Relaxed structures from a DFT study of the reaction Si-H + NH3 → Si-NH2 + H2 of one molecule with one Si-H bond in hydrogenated amorphous silicon, with 10% H (modelled as H12Si108)

They can include metastable forms, forms that only their symmetry keeps from distorting, and reference structures, such as a clean host or a free molecule. Many lattices were held, and may come from another functional. Learned potentials proposed many of the starting structures, and made any amorphous part.

A cell of the film with the gas or its products, at a minimum along the reaction's path (15 H, 1 N and 108 Si atoms), relaxed in r2SCAN+rVV10:
124
Lattice="12.8895 0.1706 -0.2173 0.1676 13.565 -0.2378 -0.2162 -0.2357 13.3633" pbc="T T T"
H 11.982 3.41 -0.16
Si 12.359 1.965 -0.109
Si 3.996 8.915 0.165
Si 11.485 10.607 0.238
Si 4.76 13.192 0.214
Si 6.213 6.124 0.414
Si 8.477 5.249 0.601
H 11.059 7.084 0.677
Si 9.575 7.308 0.701
Si 0.865 11.015 0.727
H 11.213 13.338 1.077
H 1.883 4.071 1.25
Si 7.206 9.884 1.23
Si 3.189 3.324 1.252
Si 8.529 13.27 1.251
Si 6.527 12.087 1.362
Si 5.686 8.14 1.558
Si 7.113 1.773 1.766
Si 4.818 4.912 1.842
Si 11.94 0.843 1.87
Si 2.727 9.936 1.881
Si 3.151 13.338 1.934
Si 0.938 12.778 2.216
H 0.253 3.801 2.328
Si 9.068 8.995 2.325
Si 8.192 3.729 2.378
H 11.725 4.709 2.506
Si 10.868 10.487 2.566
N 12.455 4.083 2.867
H 10.931 6.606 3.02
Si 3.354 1.815 3.054
H 12.029 3.166 3.059
Si 9.635 12.521 3.201
Si 3.856 11.594 3.306
Si 3.629 6.142 3.377
Si 2.5 8.126 3.442
H 0.57 5.925 3.504
Si 5.585 1.384 3.64
Si 6.44 4.696 3.566
Si 5.981 12.527 3.573
Si 10.687 0.959 3.823
Si 4.929 8.176 3.82
Si 9.361 2.825 4.187
Si 8.604 8.113 4.438
Si 12.408 10.325 4.435
Si 10.501 6.735 4.451
Si 0.653 12.233 4.52
Si 0.479 4.832 4.582
Si 6.644 6.83 4.662
Si 7.944 11.964 4.763
Si 2.77 4.668 5.071
Si 5.911 3.15 5.24
Si 2.66 2.276 5.253
Si 1.074 8.354 5.306
Si 2.823 11.976 5.336
Si 10.1 4.66 5.413
Si 12.19 0.683 5.516
Si 12.498 6.791 5.644
Si 7.897 2.141 5.88
Si 0.424 2.64 5.931
Si 8.606 10.001 5.895
H 11.283 4.207 6.216
Si 10.927 10.648 6.237
Si 7.555 0 6.693
Si 3.332 0.456 6.707
Si 6.753 6.261 6.922
Si 11.362 12.902 6.91
Si 3.314 10.372 6.965
Si 2.747 8.072 7.085
Si 5.295 4.452 7.196
Si 8.822 5.224 7.228
Si 3.244 5.615 7.161
Si 5.592 13.491 7.481
Si 8.352 3.09 7.924
Si 12.079 7.272 7.93
Si 7.357 10.04 7.95
Si 12.109 9.614 7.966
Si 5.258 11.223 8.091
Si 9.415 13.303 8.085
Si 1.279 10.662 8.245
Si 0.773 2.885 8.277
Si 6.65 7.888 8.636
Si 0.332 12.748 8.593
Si 1.881 0.836 8.659
Si 10.149 6.227 8.824
Si 6.291 3.298 8.997
Si 2.107 4.679 9.085
Si 9.762 1.846 9.244
Si 8.94 11.282 9.309
Si 2.564 7.95 9.488
Si 11.861 2.94 9.623
Si 5.485 1.169 9.717
Si 0.787 6.485 9.757
Si 11.097 10.42 9.934
Si 8.251 6.89 9.993
Si 4.846 7.583 10.138
Si 2.193 10.078 10.273
Si 4.335 10.976 10.26
Si 7.193 4.822 10.541
Si 12.313 12.431 10.478
Si 3.255 0.967 10.63
Si 10.888 4.897 10.641
H 12.555 2.159 10.702
Si 3.332 4.532 11.237
Si 8.96 1.723 11.404
Si 8.059 11.812 11.398
Si 6.941 0.469 11.464
Si 5.311 5.738 11.503
Si 12.285 6.701 11.452
Si 3.391 12.564 11.603
Si 11.039 8.831 11.727
Si 5.091 9.33 11.651
Si 8.956 4.041 11.889
Si 1.3 11.494 11.944
Si 10.777 0.333 11.987
Si 8.843 8.052 11.951
H 2.358 5.282 12.1
Si 7.279 9.76 12.294
Si 3.625 2.507 12.396
H 0.116 6.222 12.942
Si 9.817 12.263 12.927
H 2.848 7.599 13.064
Si 5.579 1.346 13.194
H 0.715 1.452 13.173

A cell of the film with the gas or its products, at a minimum along the reaction's path (15 H, 1 N and 108 Si atoms), relaxed in r2SCAN+rVV10:
124
Lattice="12.8895 0.1706 -0.2173 0.1676 13.565 -0.2378 -0.2162 -0.2357 13.3633" pbc="T T T"
H 11.981 3.409 -0.179
Si 12.368 1.971 -0.086
Si 3.98 8.866 0.18
Si 4.76 13.131 0.237
Si 11.478 10.558 0.261
Si 6.185 6.059 0.426
Si 8.445 5.191 0.613
H 11.017 6.985 0.657
Si 9.546 7.243 0.71
Si 0.853 10.982 0.747
H 11.241 13.375 1.097
H 1.884 3.989 1.207
Si 3.184 3.248 1.251
Si 7.192 9.82 1.251
Si 8.53 13.217 1.274
Si 6.528 12.029 1.381
Si 5.666 8.077 1.568
Si 7.106 1.715 1.783
Si 11.962 0.884 1.908
Si 4.788 4.85 1.856
H 0.069 7.902 1.929
Si 2.719 9.904 1.891
H 12.894 7.381 1.997
Si 3.145 13.282 1.953
Si 0.921 12.757 2.224
Si 9.057 8.934 2.34
Si 8.168 3.679 2.392
H 0.559 4.162 2.491
Si 10.851 10.438 2.583
H 11.846 4.587 2.703
N 12.816 4.695 2.982
H 10.855 6.558 3.011
Si 3.349 1.757 3.07
Si 9.642 12.484 3.223
Si 3.851 11.544 3.325
Si 3.529 6.066 3.353
Si 2.505 8.108 3.463
Si 6.414 4.643 3.581
Si 5.98 12.471 3.59
Si 5.579 1.324 3.653
Si 10.683 0.94 3.824
Si 4.898 8.045 3.823
Si 9.347 2.781 4.191
Si 10.475 6.678 4.449
Si 8.591 8.068 4.462
Si 12.389 10.273 4.45
Si 0.645 12.177 4.523
Si 6.642 6.77 4.687
Si 7.946 11.918 4.779
Si 0.41 4.535 4.856
Si 2.722 4.617 5.093
Si 2.686 2.213 5.282
Si 5.902 3.092 5.258
Si 1.062 8.302 5.31
Si 10.072 4.606 5.42
Si 2.812 11.919 5.353
Si 12.143 0.595 5.531
Si 12.488 6.718 5.61
Si 7.893 2.09 5.894
Si 8.595 9.954 5.915
Si 0.456 2.468 6.034
H 11.228 4.132 6.245
Si 10.917 10.593 6.259
Si 7.719 13.514 6.47
Si 3.341 0.387 6.734
Si 6.74 6.201 6.944
Si 11.351 12.838 6.948
Si 3.302 10.313 6.981
Si 2.737 8.01 7.093
Si 5.286 4.388 7.212
Si 8.806 5.162 7.245
Si 3.235 5.551 7.176
Si 5.596 13.424 7.502
Si 8.346 3.029 7.944
Si 12.078 7.203 7.907
Si 12.1 9.548 7.978
Si 7.35 9.983 7.971
Si 5.249 11.159 8.109
Si 9.4 13.245 8.112
Si 1.268 10.597 8.263
Si 0.788 2.799 8.353
Si 0.329 12.683 8.619
Si 1.896 0.75 8.697
Si 6.642 7.831 8.652
Si 10.148 6.163 8.825
Si 6.283 3.236 9.013
Si 2.107 4.619 9.109
Si 9.753 1.786 9.268
Si 8.934 11.221 9.333
Si 2.553 7.889 9.498
Si 5.491 1.101 9.736
Si 11.851 2.873 9.661
Si 0.772 6.423 9.756
Si 8.251 6.835 10
Si 11.093 10.358 9.953
Si 4.835 7.524 10.15
Si 2.18 10.013 10.292
Si 4.322 10.912 10.275
Si 7.187 4.767 10.55
Si 12.304 12.379 10.503
Si 3.268 0.892 10.656
H 12.528 2.092 10.749
Si 10.875 4.84 10.653
Si 3.329 4.467 11.255
Si 8.961 1.667 11.431
Si 8.067 11.755 11.428
Si 6.948 0.406 11.485
Si 5.302 5.679 11.511
Si 12.272 6.645 11.457
Si 3.39 12.494 11.631
Si 5.081 9.269 11.666
Si 11.029 8.774 11.75
Si 8.942 3.987 11.905
Si 10.791 0.299 12.027
Si 8.829 7.995 11.963
Si 1.292 11.437 11.961
H 2.356 5.214 12.12
Si 7.269 9.703 12.312
Si 3.633 2.439 12.407
H 0.121 6.155 12.931
Si 9.826 12.221 12.955
H 2.823 7.556 13.082
Si 5.581 1.281 13.208
H 0.718 1.44 13.179

A cell of the film after the reaction, with the volatile product taken out (13 H, 1 N and 108 Si atoms), relaxed in r2SCAN+rVV10:
122
Lattice="12.8895 0.1706 -0.2173 0.1676 13.565 -0.2378 -0.2162 -0.2357 13.3633" pbc="T T T"
H 11.967 3.405 -0.171
Si 12.366 1.972 -0.078
Si 3.982 8.856 0.175
Si 4.764 13.122 0.234
Si 11.482 10.552 0.256
Si 6.197 6.052 0.428
Si 8.465 5.189 0.618
H 11.051 7.018 0.691
Si 9.569 7.244 0.72
Si 0.856 10.978 0.743
H 11.252 13.356 1.1
H 1.873 3.983 1.223
Si 3.17 3.246 1.251
Si 7.192 9.812 1.254
Si 8.534 13.21 1.272
Si 6.532 12.022 1.38
Si 5.665 8.068 1.566
Si 7.107 1.708 1.78
Si 4.796 4.831 1.849
Si 11.965 0.875 1.907
Si 2.716 9.893 1.885
Si 3.152 13.271 1.951
Si 0.926 12.751 2.222
Si 9.057 8.931 2.344
Si 8.169 3.671 2.391
H 0.278 4.888 2.527
Si 10.855 10.429 2.579
H 11.823 4.223 2.815
N 12.803 4.419 3.013
H 10.894 6.533 3.012
Si 3.351 1.75 3.063
Si 9.645 12.474 3.221
Si 3.532 6.046 3.345
Si 3.855 11.531 3.322
Si 2.487 8.091 3.451
Si 6.414 4.634 3.582
Si 5.983 12.462 3.59
Si 5.579 1.316 3.651
Si 10.684 0.931 3.82
Si 4.885 8.032 3.816
Si 9.341 2.766 4.192
Si 10.492 6.66 4.445
Si 12.392 10.259 4.447
Si 8.601 8.052 4.462
Si 0.65 12.164 4.52
Si 6.64 6.763 4.687
Si 7.95 11.905 4.777
Si 0.408 4.487 4.876
Si 2.72 4.603 5.088
Si 2.698 2.2 5.277
Si 5.903 3.081 5.259
Si 1.057 8.284 5.31
Si 2.818 11.91 5.35
Si 10.072 4.594 5.415
Si 12.143 0.578 5.526
Si 12.497 6.692 5.626
Si 7.891 2.078 5.896
Si 8.601 9.941 5.915
Si 0.47 2.438 6.042
H 11.227 4.116 6.24
Si 10.921 10.583 6.256
Si 7.724 13.5 6.47
Si 3.35 0.376 6.732
Si 6.743 6.195 6.944
Si 11.354 12.828 6.949
Si 3.306 10.303 6.978
Si 2.742 8 7.09
Si 5.291 4.381 7.211
Si 8.812 5.156 7.244
Si 3.238 5.542 7.169
Si 5.602 13.412 7.503
Si 8.35 3.022 7.941
Si 12.081 7.203 7.913
Si 12.104 9.545 7.978
Si 7.356 9.973 7.97
Si 5.254 11.146 8.108
Si 9.405 13.237 8.113
Si 1.274 10.589 8.261
Si 0.795 2.791 8.356
Si 0.334 12.675 8.617
Si 1.903 0.741 8.696
Si 6.65 7.822 8.655
Si 10.153 6.156 8.827
Si 6.287 3.229 9.013
Si 2.114 4.613 9.108
Si 9.757 1.779 9.268
Si 8.937 11.214 9.334
Si 2.56 7.881 9.496
Si 5.496 1.093 9.735
Si 11.855 2.865 9.662
Si 0.779 6.417 9.756
Si 8.257 6.825 10.005
Si 11.097 10.357 9.951
Si 4.842 7.515 10.152
Si 2.186 10.005 10.291
Si 4.328 10.903 10.274
Si 12.308 12.375 10.502
Si 7.193 4.758 10.553
Si 3.273 0.887 10.655
Si 10.882 4.833 10.655
H 12.532 2.084 10.75
Si 3.334 4.46 11.256
Si 8.965 1.659 11.431
Si 8.071 11.746 11.429
Si 6.951 0.398 11.485
Si 5.309 5.67 11.514
Si 12.278 6.642 11.456
Si 3.396 12.488 11.627
Si 11.034 8.771 11.746
Si 5.088 9.262 11.666
Si 8.949 3.979 11.908
Si 10.8 0.296 12.029
Si 8.839 7.987 11.968
Si 1.298 11.432 11.957
H 2.361 5.212 12.117
Si 7.275 9.694 12.316
Si 3.631 2.432 12.411
H 0.125 6.161 12.937
Si 9.831 12.216 12.953
H 2.829 7.544 13.073
Si 5.582 1.274 13.207
H 0.716 1.448 13.184

A cell of the film with the gas or its products, at a minimum along the reaction's path (15 H, 1 N and 108 Si atoms), relaxed in r2SCAN+rVV10:
124
Lattice="12.8895 0.1706 -0.2173 0.1676 13.565 -0.2378 -0.2162 -0.2357 13.3633" pbc="T T T"
Si 4.057 8.981 0.108
Si 11.553 10.682 0.167
Si 4.816 13.24 0.171
H 1.069 4.762 0.308
Si 6.252 6.161 0.378
Si 8.529 5.315 0.536
H 11.114 7.143 0.591
Si 9.632 7.369 0.626
H 2.313 5.805 0.673
Si 0.933 11.1 0.662
N 1.817 4.961 0.982
H 11.324 13.462 0.995
Si 2.897 3.306 1.204
Si 7.26 9.942 1.169
Si 8.597 13.339 1.184
H 1.49 2.702 1.287
Si 6.597 12.15 1.306
Si 5.744 8.19 1.493
Si 7.175 1.837 1.7
Si 4.843 4.842 1.737
Si 12.05 0.978 1.784
Si 2.79 10.011 1.82
H 1.363 5.18 1.877
Si 3.225 13.431 1.895
Si 1.01 12.872 2.147
Si 9.13 9.058 2.25
Si 8.244 3.796 2.305
Si 10.926 10.557 2.488
H 10.994 6.598 2.909
Si 3.49 1.895 3.037
Si 9.719 12.606 3.129
H 12.867 4.724 3.228
Si 3.924 11.667 3.246
Si 3.741 6.171 3.305
Si 2.579 8.172 3.362
Si 6.468 4.744 3.477
Si 6.064 12.586 3.519
Si 5.697 1.437 3.603
Si 10.768 1.065 3.704
Si 4.99 8.232 3.757
Si 9.423 2.893 4.1
Si 10.567 6.76 4.333
Si 8.679 8.164 4.363
Si 12.467 10.385 4.356
Si 0.724 12.289 4.44
Si 6.709 6.878 4.584
Si 8.032 12.024 4.697
Si 0.503 4.645 4.854
Si 2.827 4.722 5.017
Si 2.797 2.312 5.233
Si 6.005 3.216 5.187
Si 1.15 8.418 5.212
Si 10.158 4.708 5.333
Si 2.889 12.035 5.277
Si 12.209 0.707 5.427
Si 12.562 6.849 5.519
Si 7.985 2.197 5.814
Si 8.675 10.052 5.826
Si 0.563 2.555 5.951
H 11.312 4.239 6.164
Si 10.991 10.707 6.164
Si 7.621 0.058 6.626
Si 3.415 0.49 6.684
Si 6.818 6.324 6.848
Si 3.375 10.426 6.9
Si 11.417 12.957 6.855
Si 2.817 8.121 7.01
Si 5.37 4.513 7.134
Si 8.881 5.277 7.149
Si 3.319 5.667 7.1
Si 5.503 -0.03 7.676
Si 12.145 7.318 7.815
Si 8.421 3.147 7.859
Si 12.167 9.663 7.886
Si 7.42 10.093 7.881
Si 5.321 11.269 8.033
Si 9.468 13.361 8.027
Si 1.338 10.708 8.178
Si 0.858 2.903 8.271
Si 0.392 12.792 8.532
Si 1.962 0.856 8.636
Si 6.714 7.942 8.567
Si 10.217 6.274 8.736
Si 6.359 3.357 8.933
Si 2.18 4.725 9.021
Si 9.809 1.898 9.195
Si 8.985 11.344 9.249
Si 2.628 8.007 9.413
Si 11.914 2.979 9.571
Si 5.541 1.234 9.664
Si 0.848 6.539 9.65
Si 8.325 6.951 9.916
Si 11.146 10.477 9.851
Si 4.908 7.628 10.07
Si 2.248 10.13 10.21
Si 4.389 11.032 10.2
Si 12.353 12.486 10.41
Si 7.268 4.884 10.472
Si 3.322 1.042 10.599
H 12.598 2.193 10.649
Si 10.946 4.949 10.566
Si 3.412 4.585 11.164
Si 12.318 6.794 11.325
Si 8.099 11.88 11.341
Si 6.97 0.548 11.431
Si 8.998 1.786 11.352
Si 5.391 5.792 11.448
Si 3.458 12.625 11.55
Si 5.143 9.378 11.582
Si 11.081 8.911 11.65
Si 9.018 4.104 11.831
Si 10.812 0.397 11.916
H 2.455 5.446 11.944
Si 8.892 8.116 11.88
Si 1.356 11.561 11.871
Si 7.327 9.821 12.229
Si 3.607 2.584 12.392
H 0.166 6.367 12.816
H 0.772 1.234 12.871
Si 9.87 12.325 12.859
H 12.035 3.208 12.98
H 2.897 7.664 13.017
Si 12.284 1.742 13.117
Si 5.587 1.419 13.169

A cell of the film with the gas or its products, at a minimum along the reaction's path (15 H, 1 N and 108 Si atoms), relaxed in r2SCAN+rVV10:
124
Lattice="12.8895 0.1706 -0.2173 0.1676 13.565 -0.2378 -0.2162 -0.2357 13.3633" pbc="T T T"
Si 12.417 2.068 -0.22
Si 4.072 9.003 0.063
Si 11.567 10.702 0.132
Si 4.84 13.282 0.123
H 1.457 4.716 0.232
Si 6.304 6.212 0.312
Si 8.568 5.342 0.498
H 11.149 7.184 0.567
Si 9.666 7.398 0.598
Si 0.948 11.115 0.623
H 11.317 13.347 0.957
N 1.674 4.208 1.088
Si 7.282 9.972 1.133
Si 8.611 13.355 1.146
Si 3.225 3.436 1.154
Si 6.608 12.178 1.263
Si 5.764 8.224 1.447
Si 11.986 0.913 1.727
Si 7.204 1.864 1.657
Si 4.923 4.968 1.731
Si 2.808 10.041 1.771
Si 3.23 13.447 1.839
H 1.357 4.752 1.888
Si 1.014 12.89 2.1
Si 9.149 9.083 2.219
Si 8.272 3.826 2.268
Si 10.945 10.581 2.457
H 0.581 2.757 2.579
H 11.055 6.689 2.905
Si 3.465 1.919 2.959
Si 9.721 12.616 3.098
H 0.629 2.383 3.228
Si 3.653 6.2 3.223
Si 3.936 11.696 3.2
H 12.805 4.892 3.293
Si 2.586 8.234 3.334
Si 5.688 1.475 3.529
Si 6.528 4.795 3.467
Si 6.066 12.619 3.473
Si 10.769 1.065 3.672
Si 4.988 8.192 3.698
Si 9.45 2.917 4.056
Si 10.597 6.812 4.323
Si 8.704 8.205 4.338
Si 12.485 10.426 4.328
Si 0.744 12.328 4.402
Si 6.743 6.923 4.57
Si 8.03 12.054 4.658
Si 0.497 4.729 4.889
Si 2.822 4.774 4.978
Si 6.01 3.242 5.138
Si 2.817 2.366 5.177
Si 1.164 8.462 5.195
Si 2.909 12.071 5.235
Si 10.174 4.743 5.285
Si 12.232 0.75 5.389
Si 12.57 6.914 5.551
Si 7.996 2.232 5.766
Si 8.693 10.093 5.793
Si 0.58 2.608 5.933
H 11.327 4.269 6.115
Si 11.011 10.746 6.135
Si 7.646 0.093 6.584
Si 3.442 0.534 6.627
Si 6.847 6.352 6.825
Si 11.446 12.994 6.819
Si 3.4 10.465 6.864
Si 2.842 8.161 6.979
Si 5.394 4.542 7.093
Si 8.915 5.31 7.116
Si 3.35 5.706 7.062
Si 5.527 0.005 7.628
Si 8.446 3.177 7.813
Si 12.162 7.378 7.831
Si 7.446 10.125 7.846
Si 12.188 9.715 7.865
Si 5.347 11.305 7.995
Si 9.494 13.392 7.987
Si 1.364 10.748 8.144
Si 0.889 2.942 8.251
Si 6.742 7.976 8.537
Si 0.42 12.832 8.497
Si 1.992 0.894 8.589
Si 10.239 6.307 8.716
Si 6.385 3.385 8.891
Si 2.208 4.77 8.987
Si 9.842 1.932 9.147
Si 9.018 11.371 9.21
Si 2.651 8.04 9.383
Si 11.943 3.012 9.548
Si 5.575 1.257 9.619
Si 0.875 6.574 9.646
Si 11.176 10.512 9.834
Si 8.345 6.978 9.89
Si 4.932 7.666 10.032
Si 2.275 10.165 10.174
Si 4.418 11.061 10.162
Si 7.287 4.91 10.434
Si 12.389 12.523 10.379
Si 3.355 1.053 10.549
Si 10.973 4.981 10.541
H 12.62 2.229 10.634
Si 3.433 4.618 11.131
Si 9.035 1.807 11.304
Si 12.363 6.799 11.336
Si 8.13 11.895 11.296
Si 7.018 0.554 11.368
Si 5.408 5.826 11.4
Si 5.168 9.41 11.549
Si 3.48 12.647 11.511
Si 11.118 8.925 11.625
Si 9.04 4.126 11.789
Si 1.381 11.587 11.839
Si 10.849 0.421 11.885
Si 8.924 8.141 11.851
H 2.467 5.409 11.968
Si 7.354 9.844 12.194
Si 3.696 2.599 12.315
H 0.209 6.335 12.822
Si 9.889 12.348 12.82
H 0.758 1.52 13.024
H 2.918 7.689 12.97
Si 5.656 1.435 13.099
H 11.771 3.254 13.075

A cell of the film after the reaction, with the volatile product taken out (13 H, 1 N and 108 Si atoms), relaxed in r2SCAN+rVV10:
122
Lattice="12.8895 0.1706 -0.2173 0.1676 13.565 -0.2378 -0.2162 -0.2357 13.3633" pbc="T T T"
Si 12.476 2.125 -0.234
Si 4.072 9.016 0.057
Si 11.573 10.714 0.133
Si 4.853 13.281 0.119
Si 6.296 6.211 0.313
H 1.408 4.764 0.375
Si 8.563 5.349 0.496
H 11.146 7.187 0.564
Si 9.663 7.405 0.595
Si 0.948 11.137 0.622
H 11.345 13.541 0.971
N 1.632 4.124 1.134
Si 7.282 9.974 1.133
Si 3.208 3.415 1.156
Si 8.625 13.375 1.152
Si 6.624 12.184 1.262
Si 5.759 8.227 1.443
Si 7.2 1.873 1.662
Si 4.906 4.964 1.723
Si 12.072 1.051 1.769
Si 2.807 10.05 1.769
Si 3.244 13.428 1.838
H 1.22 4.455 2.004
Si 1.017 12.912 2.099
Si 9.151 9.093 2.217
Si 8.27 3.835 2.271
Si 10.948 10.592 2.455
H 11.025 6.657 2.891
Si 3.444 1.907 2.952
Si 9.743 12.641 3.097
Si 3.636 6.199 3.21
Si 3.95 11.686 3.206
H 12.794 4.758 3.258
Si 2.582 8.238 3.325
Si 5.674 1.481 3.534
Si 6.517 4.8 3.462
Si 6.077 12.625 3.471
Si 10.789 1.099 3.686
Si 4.979 8.19 3.692
Si 9.443 2.929 4.066
Si 10.585 6.807 4.312
Si 8.7 8.211 4.335
Si 12.485 10.425 4.325
Si 0.743 12.329 4.398
Si 6.737 6.927 4.565
Si 8.047 12.067 4.655
Si 0.486 4.682 4.855
Si 2.81 4.766 4.964
Si 6.002 3.248 5.135
Si 2.797 2.361 5.168
Si 1.162 8.456 5.186
Si 2.91 12.07 5.231
Si 10.166 4.75 5.298
Si 12.231 0.741 5.405
Si 12.572 6.894 5.512
Si 7.988 2.236 5.768
Si 8.696 10.099 5.791
Si 0.574 2.591 5.934
H 11.319 4.276 6.127
Si 11.013 10.745 6.134
Si 7.647 0.096 6.586
Si 3.44 0.533 6.621
Si 6.836 6.357 6.823
Si 11.444 12.989 6.828
Si 3.397 10.464 6.861
Si 3.334 5.702 7.05
Si 2.837 8.159 6.973
Si 5.383 4.545 7.09
Si 8.902 5.314 7.121
Si 5.526 0.008 7.626
Si 8.437 3.18 7.817
Si 12.164 7.364 7.804
Si 7.447 10.132 7.847
Si 12.191 9.707 7.858
Si 5.345 11.308 7.99
Si 9.493 13.396 7.992
Si 1.364 10.746 8.143
Si 0.888 2.941 8.248
Si 6.739 7.982 8.534
Si 0.422 12.831 8.499
Si 1.994 0.893 8.587
Si 10.237 6.312 8.71
Si 6.376 3.39 8.891
Si 2.204 4.77 8.986
Si 9.839 1.937 9.149
Si 9.022 11.376 9.214
Si 2.651 8.041 9.379
Si 11.939 3.019 9.54
Si 5.58 1.258 9.619
Si 0.871 6.575 9.635
Si 11.182 10.516 9.829
Si 8.344 6.986 9.887
Si 4.932 7.672 10.033
Si 2.275 10.165 10.173
Si 4.417 11.065 10.155
Si 7.283 4.916 10.432
Si 12.391 12.531 10.381
Si 3.359 1.056 10.547
Si 10.97 4.987 10.535
H 12.613 2.231 10.625
Si 3.427 4.621 11.135
Si 9.049 1.814 11.313
Si 12.36 6.806 11.327
Si 8.149 11.908 11.309
Si 7.028 0.567 11.373
Si 5.404 5.83 11.4
Si 5.174 9.42 11.546
Si 3.486 12.651 11.51
Si 11.119 8.934 11.624
Si 9.038 4.135 11.787
Si 8.925 8.149 11.848
Si 1.385 11.594 11.837
Si 10.88 0.448 11.908
H 2.458 5.406 11.974
Si 7.36 9.855 12.195
Si 3.693 2.6 12.314
H 0.211 6.338 12.81
Si 9.912 12.371 12.828
H 0.8 1.534 12.966
H 11.828 3.305 12.987
H 2.918 7.704 12.957
Si 5.657 1.443 13.101

A cell of the film with the gas or its products, at a minimum along the reaction's path (15 H, 1 N and 108 Si atoms), relaxed in r2SCAN+rVV10:
124
Lattice="12.8895 0.1706 -0.2173 0.1676 13.565 -0.2378 -0.2162 -0.2357 13.3633" pbc="T T T"
Si 3.913 8.941 0.104
Si 11.428 10.583 0.189
Si 4.66 13.198 0.164
Si 6.14 6.115 0.36
Si 8.403 5.235 0.556
H 10.985 7.072 0.636
Si 9.502 7.288 0.656
Si 0.775 11.084 0.666
H 10.655 2.038 1.007
Si 3.137 3.324 1.171
H 1.839 4.076 1.169
Si 7.127 9.87 1.194
Si 8.464 13.258 1.21
Si 6.446 12.081 1.29
Si 5.593 8.134 1.492
H 12.779 3.606 1.64
Si 11.884 1.34 1.653
Si 7.057 1.768 1.714
Si 4.742 4.911 1.794
Si 2.625 9.985 1.803
Si 2.967 13.374 1.831
Si 0.685 12.908 2.101
Si 8.125 3.726 2.335
Si 8.988 8.965 2.281
N 12.63 2.907 2.373
Si 10.788 10.452 2.504
Si 3.314 1.813 2.972
H 0.658 2.565 3.026
H 10.917 6.606 2.983
H 12.038 3.331 3.098
Si 9.541 12.461 3.138
Si 3.72 11.653 3.206
Si 3.465 6.128 3.278
H 12.836 5.083 3.395
Si 2.415 8.171 3.373
Si 6.361 4.686 3.52
Si 5.889 12.515 3.493
Si 10.593 0.886 3.628
Si 5.531 1.368 3.577
Si 4.82 8.097 3.745
Si 9.308 2.764 4.109
Si 10.441 6.695 4.398
Si 8.541 8.09 4.405
Si 12.327 10.349 4.371
Si 0.554 12.259 4.405
Si 6.571 6.818 4.623
Si 7.842 11.931 4.707
Si 0.413 4.746 5.023
Si 2.723 4.703 5.067
Si 2.642 2.292 5.185
Si 5.854 3.126 5.194
Si 1.007 8.398 5.247
Si 10.039 4.606 5.339
Si 2.714 11.994 5.26
Si 12.018 0.668 5.392
Si 12.397 6.878 5.648
Si 7.846 2.12 5.817
Si 0.401 2.535 5.929
Si 8.529 9.985 5.858
H 11.179 4.165 6.201
Si 10.849 10.659 6.179
Si 7.492 -0.02 6.626
Si 3.272 0.446 6.65
Si 6.7 6.244 6.879
Si 3.235 10.386 6.892
Si 11.289 12.911 6.853
Si 2.692 8.078 7.029
Si 3.24 5.626 7.144
Si 5.257 4.426 7.165
Si 8.77 5.201 7.163
Si 5.537 13.48 7.419
Si 8.284 3.072 7.869
Si 12.001 7.303 7.917
Si 12.033 9.632 7.911
Si 7.291 10.028 7.919
Si 5.188 11.215 8.025
Si 9.339 13.282 8.037
Si 0.736 2.862 8.247
Si 1.217 10.654 8.196
Si 0.268 12.74 8.527
Si 1.836 0.811 8.617
Si 6.596 7.87 8.594
Si 10.086 6.201 8.774
Si 6.241 3.274 8.959
Si 2.052 4.681 9.027
Si 9.683 1.823 9.194
Si 8.876 11.273 9.283
Si 2.514 7.943 9.434
Si 11.777 2.921 9.521
Si 5.455 1.135 9.669
Si 0.732 6.484 9.706
Si 11.023 10.388 9.88
Si 8.193 6.868 9.95
Si 4.792 7.576 10.096
Si 2.133 10.061 10.22
Si 4.271 10.971 10.196
Si 12.223 12.385 10.398
H 12.486 2.09 10.539
Si 7.141 4.799 10.503
Si 3.223 0.952 10.575
Si 10.837 4.87 10.59
Si 3.27 4.522 11.18
Si 6.914 0.462 11.436
Si 8.952 1.703 11.39
Si 5.251 5.723 11.448
Si 12.228 6.682 11.399
Si 8.046 11.818 11.404
Si 3.319 12.552 11.541
Si 5.039 9.337 11.597
Si 10.977 8.807 11.676
Si 10.779 0.315 11.944
Si 8.908 4.023 11.854
Si 8.779 8.036 11.907
Si 1.221 11.488 11.865
H 2.298 5.27 12.047
Si 3.582 2.495 12.329
Si 7.228 9.756 12.261
H 0.925 1.029 12.42
H 12.272 3.022 12.738
Si 12.514 1.541 12.862
H 0.06 6.203 12.888
Si 9.818 12.263 12.933
H 2.768 7.628 12.989
Si 5.522 1.332 13.145
